Simulation summary

r2SCAN predicts that an O atom (bonded to 1 In and 3 Zn; 2.88 Å from the defect) at an O vacancy holding one H (charge +1; as H on metal; the missing O was bonded to 1 Ga and 3 Zn; nearest metals Ga at 1.8 Å, Zn at 1.9 Å, Zn at 2.9 Å, Zn at 3.1 Å and Ga at 3.3 Å) in amorphous InGaZnO4 (cooled at 3 K/ps) (remark: such values missed their lab check; a learned potential made the glass; includes a lasting rearrangement of the glass) has a ¹⁷O quadrupole coupling constant (C_Q) of -0.87 MHz and an EFG tensor asymmetry of 0.85. HSE06-D3(BJ)//r2SCAN+rVV10 gives the etch step (*Si)2(*SiCl)Si• + ClF3(g) → (*Si)2(*SiCl)SiF + ClF2(g) (the dangling bond taking F from ClF3) on (100) silicon with a 2×1 dimer reconstruction and every dimer atom singly Cl-terminated (A<sub>cell</sub> = 1.18 nm²) (remark: not checked against measurements; a structure isn't fully relaxed; other bonds change too) a reaction energy from separated reactants to separated products of -3.57 eV and an energy required to desorb the volatile reaction product of 2.54 eV. RPBE//rev-vdW-DF2 gives adsorbed CCH<sub>2</sub>CHC on Ir(111) (remark: the same calculation in rev-vdW-DF2 missed its lab check) an E<sub>f</sub> (vs. CH<sub>4</sub>(g), H<sub>2</sub>(g)) of 4.83 eV. PBEsol predicts that substitutional Ag on the Ni site at the Σ3 (112)[1-10] symmetric tilt grain boundary of CsCl-type NiAl (0.80 nm² per solute atom) (remark: not checked against measurements) has a Rice-Wang strengthening energy per solute atom (positive = strengthening, negative = embrittling), solute in its most stable site on either fracture surface of -1.04 eV. ωB97M-V without VV10//ωB97X-D3(BJ) gives gaseous RuMeF3 (name: trifluoro(methyl)ruthenium) (remark: a ground state's spin is unsure) a permanent dipole moment (PDM) of 2.61 D. r2SCAN predicts that an interstitial Cu atom in phosphosilicate glass with P/Si ratio 1/8 (net charge -1, mean of per-cell minimum-energy sites) (remark: the glass is a bond-switching model) has a Bader effective charge of Cu, positive for electron loss of 0.44 e and a total magnetic moment of 0 μB. r2SCAN+rVV10 predicts that methoxo(methyl)bis(methylcyclopentadienyl)hafnium adsorbed on a full inhibitor layer of butanethiol (bound by BuSH → C4H9S* + ½ H2; 5.7 per nm²), less one molecule per cell, on Ru (0001), bare (in-plane cell area 1.57 nm²) (remark: not checked against measurements) has an E<sub>ads</sub> of the molecule (negative = bound) of -0.77 eV. HSE06 + Boltzmann transport with a constant mean free path gives La2Ru3Ge5 (space group Ibam) (r2SCAN structure, axes c < a < b) (remark: the same calculation in r2SCAN missed its lab check; so anisotropic that a polycrystal's value can lie far from the mean) a low-field Hall coefficient R<sub>0</sub> for H ∥ a at T = 295 K of 1.11 ×10⁻¹⁰ m³/C, an ordinary low-field Hall coefficient R<sub>H</sub> for B ∥ b at 295 K (negative for electrons) of 61.9 ×10⁻¹⁰ m³/C, a normal Hall coefficient at 295 K in a weak magnetic field parallel to c (negative for n-type conduction) of -35.1 ×10⁻¹⁰ m³/C and an orientationally averaged weak-field ordinary Hall coefficient at 295 K of 9.30 ×10⁻¹⁰ m³/C. RPBE//rev-vdW-DF2 predicts that the reaction Al(C2H5)2(acac)* → Al(C2H5)(acac)* + C2H5* on Al-terminated RuAl(100) (acac: acetylacetonate) has an E<sub>TS</sub> − E<sub>IS</sub>, with the adsorbed reactant as initial state of 0.62 eV and a transition-state energy relative to the gas-phase reactant of -0.14 eV. TASK on r2SCAN geometries gives R3m-phase InGaZnO<sub>4</sub> doped on the Ga site at Ce/(Ce + Ga) = 11.1 at.% (1.4×10²¹ Ce atoms/cm³) (crystalline, Ga and Zn in distinct layers, ordered neutral dopants, lattice constants fixed at pristine r2SCAN values, SOC neglected) (remark: not checked against measurements; dopant states pin the Fermi level, so the carrier count is an estimate) a mean energy of the lowest majority-spin Ce f level in the conduction band (above the valence band edge) of 3.19 eV, a bottom of the lowest majority-spin Ce f level in the conduction band (above the valence band edge) of 3.08 eV, a top of the lowest majority-spin Ce f level in the conduction band (above the valence band edge) of 3.24 eV, a filling of the lowest majority-spin Ce f level in the conduction band of 96 % and a share on Ce of the lowest majority-spin Ce f level in the conduction band of 85 %. rev-vdW-DF2 predicts that the decomposition of adsorbed MoO<sub>2</sub>Cl<sub>2</sub> to adsorbed MoOCl<sub>2</sub> and adsorbed O on silicon-terminated tetragonal MoSi<sub>2</sub>(112) with 7.3 preadsorbed oxygen atoms per square nanometer (slab cell with a surface area of 1.24 nm²) (remark: this method missed its lab check on clean surfaces' barriers; the surface itself rearranges; an adsorbed state may be short-lived; it may split as it lands; the layer has a lower arrangement that the search missed; may include a further rebuilding of the surface; only an estimate, as no saddle converged) has an E<sub>TS</sub> − E<sub>IS</sub>, with the adsorbed reactant as initial state of 0.23 eV. ωB97M-V//ωB97X-D3(BJ) gives the gas-phase dissociation GeH3(iPr)⁺ → GeH3⁺ + iPr (remark: not checked against measurements) a 0 K dissociation energy of 1.94 eV. RPBE-D3//r2SCAN+rVV10 predicts that HCOOH on hydroxylated monoclinic ZrO<sub>2</sub>(-111) with 4.5 bridging OH per nm² (coverage 0.75 per nm², reacted: split into CHO2 (on Zr) and H (on O), 1 O-H bond opened) (remark: not checked against measurements; other products may be lower) has an adsorption energy of the reacted state relative to the gas-phase molecule (negative if exothermic) of -1.83 eV. r2SCAN on r2SCAN+rVV10 geometries gives one triplet O2 molecule in organosilica glass (SiCOH) with Si:CH3 = 3:2 (model composition Si<sub>27</sub>C<sub>18</sub>O<sub>45</sub>H<sub>54</sub>) (remark: not checked against measurements; the glass is a bond-switching model; the search can miss sites where the gas takes an electron or reacts) a median over 5 cells of the minimum solution energy (relative to the free gas, negative if bound) of -0.07 eV. HSE06 ΔSCF on r2SCAN geometries gives Re on the Si site in beta-trisilicon tetranitride (charge -1, atom: N with 2 Si at 1.66 to 1.67 Å and 1 Re at 1.99 Å, 2.0 Å from the defect) (remark: such values missed their lab check) a N 1s XPS chemical shift vs. the equivalent site in the defect-free crystal of -1.61 eV and a N 1s core-level shift with respect to the site-averaged pristine bulk value of -1.51 eV. r2SCAN + defect scattering theory gives a Ta self-interstitial in ditantalum silicide (Ta<sub>2</sub>Si) (space group I4/mcm, tetragonal) (one host Si atom pushed out of its lattice position) (remark: not checked against measurements; less reliable, as a host atom has left its site; spin-orbit coupling would change it) an isotropic average of the dilute-limit defect resistivity per at.% of 78.8 μΩ cm per at.%, a Δρ<sub>0</sub>,a/c in the dilute limit of 89.8 μΩ cm per at.% and a residual resistivity increase per at.% of defects along [001], dilute limit of 56.9 μΩ cm per at.%. transition-state theory on r2SCAN+rVV10 predicts that the reaction Ta-O + NH3 → Ta-NH2 + H-O of one molecule with one Ta-O bond in Ta<sub>2</sub>O<sub>5</sub> (amorphous) (one bond selected for low E<sub>TS</sub>, r = 2.04 Å, CN(attacked Ta) = 6 O, CN(leaving O) = 2 Ta, θ(Ta–O–Ta) = 159°) (remark: not checked against measurements; a learned potential made the glass; other bonds change too; the search is unsure in glasses with a metal; rough, as the saddle's unstable mode wasn't resolved; the attacked bond doesn't fully break; includes a lasting rearrangement of the glass; a higher saddle may lie on the way; no tunnelling or back reaction) has a log10 of the number of reactions per bond per second at 400 °C when equilibrated with the gas at 1 bar of 4.4 and a log10 of the number of reactions per bond per second at 900 °C when equilibrated with the gas at 1 bar of 4.4. rev-vdW-DF2 gives cyclo[C(CH3)CH2CH2CH2CH] adsorbed on Sc/Si-terminated ScSi(010) (axes c < a < b) (remark: this method missed its lab check; the program warned about an electronic state) an adsorption energy (negative values indicate binding) of -0.87 eV and an E<sub>f</sub> (vs. CH<sub>4</sub>(g), H<sub>2</sub>(g)) of 4.38 eV. RPBE//r2SCAN+rVV10 predicts that the reaction Li* + F* + Ga(NMe2)3(g) → Li(NMe2)* + GaF(NMe2)2(g) at a top Li atom (originally bonded to 5 F) on (100)-oriented LiF surface (1.18 nm² slab cell) (remark: not checked against measurements) has an energy of reaction for ligand uptake of 2.25 eV. r2SCAN predicts that vacancy-compensated Co-doped Pca2₁ HfO<sub>2</sub>, Co on 6.25% of cation sites and vacancies on 3.12% of O sites (stress-free, one Hf<sub>30</sub>Co<sub>2</sub>O<sub>62</sub> SQS, homogeneous ferroelectric reversal along the tetragonal-mediated path) (remark: not checked against measurements; the band's highest image may be no saddle) has an energy barrier to polarisation reversal, ΔE<sub>b</sub> of 56.6 meV per formula unit. TASK on r2SCAN geometries gives InGaZnO4 (R3m) with Sb on 6.25% of the In sites (7.7×10²⁰ cm⁻³) (crystal with Ga and Zn in separate layers, periodic array of neutral dopants, at the undoped r2SCAN lattice, no spin-orbit coupling) (remark: not checked against measurements; one dopant per cell can't show mixed charge states) a host-band free-carrier density normalised to the dopant density of 0.00. ωB97M-V//ωB97X-D3(BJ) predicts that the insertion channel of the gas-phase SiCl<sub>2</sub> + MoO<sub>2</sub>I<sub>2</sub> reaction leading to MoO<sub>2</sub>(SiCl<sub>2</sub>I)I (remark: this method missed its lab check on activation energies; a lower saddle may exist) has a H(TS) − ΣH(isolated starting reactants) at 298 K for step 2 of 2 on the singlet path of -67.4 kJ mol⁻¹. scalar-relativistic r2SCAN predicts that an isolated pair of neutral Mg and Rh atoms (lowest electronic state found, spin-unrestricted) (remark: spin-contaminated, so the true ground state's may differ) has a net number of unpaired electrons at 0.6 Å of 1 and a net number of unpaired electrons at 2.2 Å of 1. harmonic transition-state theory on rev-vdW-DF2 predicts that the reaction MoO2F* → MoO2* + F* on Mo(111) (remark: this method missed its lab check on barriers; the saddle has no imaginary mode on a rigid slab) has a lg(k<sub>fwd</sub>/s⁻¹) at 200 °C of 10.3, a lg(k<sub>fwd</sub>/s⁻¹) at 300 °C of 10.8, a lg(k<sub>fwd</sub>/s⁻¹) at 400 °C of 11.2 and a log10 of the reverse rate constant in s⁻¹ at 300 °C, per site at unit coverages of 11.8. r2SCAN gives a regular Si-O bond near the interface of HfO2/SiO2 on Si0.75Ge0.25(001) strained to Si (0.5 Å into the amorphous SiO2 from interface 1, the upper (001) face of Si0.75Ge0.25 against SiO2, total charge 0, reaction: Si-O + H2O → Si-OH + H-O) (remark: one path at one site in one model; not checked against measurements) an activation barrier in the forward direction of 2.70 eV. PBEsol predicts that wurtzite Al0.83Sc0.17N with La on 12.5% of the cation sites (stress-free, one quasi-random Al34Sc8La6N48 cell) has a longitudinal wave velocity along the c axis at constant electric displacement of 7.92 km s⁻¹. r2SCAN gives a free-standing 1.16 nm thick (110) film of Ag (space group Fm-3m) (8 atomic layers, 300 K, current along [1-10], by projection on atomic spheres) a relative contribution of atomic layer 1 from the top to the ballistic conductance of 12.2 %, a relative contribution of atomic layer 2 from the top to the ballistic conductance of 12.4 %, a relative contribution of atomic layer 3 from the top to the ballistic conductance of 12.6 % and a relative contribution of atomic layer 4 from the top to the ballistic conductance of 12.8 %. ωB97M-V//r2SCAN+rVV10 gives the reaction Hf(acac)4* → Hf vacancy + Hf(acac)4(g) at a top Hf atom (originally bonded to 6 F) on (100)-oriented HfF<sub>4</sub> surface (1.52 nm² slab cell) (remark: not checked against measurements; a state may be metastable; crowded by its periodic images) an energy required for desorption of the etch product of 3.89 eV. HISS predicts that O-vacancy defect near the interface of an amorphous SiO<sub>2</sub> film on amorphous InGaZnO<sub>4</sub> (model #2) (0.5 Å deep in the a-InGaZnO<sub>4</sub> layer measured from interface 1, bonded to 1 In, 1 Si and 1 Zn) (remark: one site in one model; shallow levels aren't counted; includes a wider rearrangement of the stack; a lower structure may be missing) has an equilibrium trap charge state with E<sub>F</sub> at E<sub>v</sub> of a-InGaZnO<sub>4</sub> of 2 e and a q at E<sub>F</sub> = E<sub>CBM</sub> of amorphous InGaZnO<sub>4</sub> of 0.00 e. CCSD(T)//PBE0-D3(BJ) predicts that the gas-phase reaction Ti(nPr)Cl3 → TiHCl3 + propene (remark: not checked against measurements; the saddle lies below the separated products) has an enthalpy of activation, ΔH‡, at T = 298 K for one step of 124.6 kJ mol⁻¹. scalar-relativistic r2SCAN gives an isolated pair of neutral K and Ca atoms (lowest electronic state found, positive if the Ca end is positive) a dipole moment function μ(R) at R = 3 Å of -4.46 D, a dipole moment function μ(R) at R = 3.25 Å of -2.16 D, a dipole moment function μ(R) at R = 3.5 Å of -2.50 D and a dipole moment function μ(R) at R = 3.75 Å of -2.72 D. PBEsol + Boltzmann transport predicts that MnP-type PdSi(010) with one adsorbed O atom per cell (137 Å² surface cell) (remark: the same calculation in r2SCAN missed its lab check on pure metals) has a fraction of drift momentum lost in surface scattering, 1 - p (0 if specular) of 0.712, a resistivity increase due to surface scattering times film thickness, per surface, for thick films, averaged over the direction of current flow of 16.65 μΩ cm nm, a resistivity size-effect coefficient per surface, Δρ × t, thick-film limit, transport along [100] of 13.16 μΩ cm nm, a resistivity size-effect coefficient per surface, Δρ × t, thick-film limit, transport along [001] of 20.12 μΩ cm nm, an effective diffuse-scattering area per defect of 37.6 Å² and a Δ(ρt) relative to the clean surface, per defect per nm² of 8.78 μΩ cm nm.